{"formula": "Hf0.79Zr0.15Ba0.06O1.94 glass", "xc": "r2SCAN with HSE06's shift", "remark": "a learned potential made the glass", "calculated optical gap E_opt from Tauc extrapolation [eV]": 5.393, "optical constant n at 633 nm": 2.083}
{"formula": "Ba0.45Zn0.32Si0.23O1.23 glass", "xc": "r2SCAN with HSE06's shift", "remark": "a learned potential made the glass", "calculated optical gap E_opt from Tauc extrapolation [eV]": 3.936, "optical constant n at 633 nm": 1.817}
{"formula": "amorphous As18Ge14Ga6Se62", "xc": "r2SCAN with HSE06's shift", "remark": "a learned potential made the glass; this method failed a lab check: Tauc gap, between like materials", "calculated optical gap E_opt from Tauc extrapolation [eV]": 1.650}
{"formula": "Si0.6K0.21Ca0.19O1.49 glass", "xc": "r2SCAN with HSE06's shift", "remark": "a learned potential made the glass", "calculated optical gap E_opt from Tauc extrapolation [eV]": 6.214, "optical constant n at 633 nm": 1.541}
{"formula": "Te0.66Ge0.18Ga0.16 glass", "xc": "r2SCAN with HSE06's shift", "remark": "a learned potential made the glass; this method failed a lab check: Tauc gap, between like materials", "calculated optical gap E_opt from Tauc extrapolation [eV]": 0.589}
{"formula": "Bi0.16Nb0.15Te0.69O2 glass", "xc": "r2SCAN with HSE06's shift", "remark": "a learned potential made the glass", "calculated optical gap E_opt from Tauc extrapolation [eV]": 3.489, "optical constant n at 633 nm": 2.242}
{"formula": "Hf0.7Ta0.16Si0.14O2.08 glass", "xc": "r2SCAN with HSE06's shift", "remark": "a learned potential made the glass", "calculated optical gap E_opt from Tauc extrapolation [eV]": 5.086, "optical constant n at 633 nm": 2.016}
{"formula": "silicon aluminum zirconium calcium oxynitride glass (Al/(Si+Al+Zr+Ca) = 0.31, Zr/(Si+Al+Zr+Ca) = 0.08, Ca/(Si+Al+Zr+Ca) = 0.07, N/(N+O) = 0.48)", "xc": "r2SCAN with HSE06's shift", "remark": "a learned potential made the glass", "calculated optical gap E_opt from Tauc extrapolation [eV]": 4.058, "optical constant n at 633 nm": 1.869}
{"formula": "Se0.69Ge0.26Si0.05 glass", "xc": "r2SCAN with HSE06's shift", "remark": "a learned potential made the glass; this method failed a lab check: Tauc gap, between like materials", "calculated optical gap E_opt from Tauc extrapolation [eV]": 1.587}
{"formula": "S0.29Se0.25Ge0.24As0.22 glass", "xc": "r2SCAN with HSE06's shift", "remark": "a learned potential made the glass; this method failed a lab check: Tauc gap, between like materials", "calculated optical gap E_opt from Tauc extrapolation [eV]": 1.664}
{"formula": "Nb0.71Te0.29O2.35 glass", "xc": "r2SCAN with HSE06's shift", "remark": "a learned potential made the glass", "calculated optical gap E_opt from Tauc extrapolation [eV]": 3.920, "optical constant n at 633 nm": 2.181}
{"formula": "Hf0.56Y0.44O1.78 glass", "xc": "r2SCAN with HSE06's shift", "remark": "a learned potential made the glass", "calculated optical gap E_opt from Tauc extrapolation [eV]": 5.498, "optical constant n at 633 nm": 2.044}
{"formula": "Ge0.4Te0.34Se0.26 glass", "xc": "r2SCAN with HSE06's shift", "remark": "a learned potential made the glass; this method failed a lab check: Tauc gap, between like materials", "calculated optical gap E_opt from Tauc extrapolation [eV]": 0.660}
{"formula": "B0.55Mg0.29Ca0.16O1.28 glass", "xc": "r2SCAN with HSE06's shift", "remark": "a learned potential made the glass", "calculated optical gap E_opt from Tauc extrapolation [eV]": 6.700, "optical constant n at 633 nm": 1.613}
{"formula": "Se0.5Ge0.25Te0.16Si0.09 glass", "xc": "r2SCAN with HSE06's shift", "remark": "a learned potential made the glass; this method failed a lab check: Tauc gap, between like materials", "calculated optical gap E_opt from Tauc extrapolation [eV]": 1.173}
{"formula": "silicon lanthanum zirconium oxynitride glass (La/(Si+La+Zr) = 0.31, Zr/(Si+La+Zr) = 0.19, N/(N+O) = 0.39)", "xc": "r2SCAN with HSE06's shift", "remark": "a learned potential made the glass", "calculated optical gap E_opt from Tauc extrapolation [eV]": 3.955, "optical constant n at 633 nm": 2.051}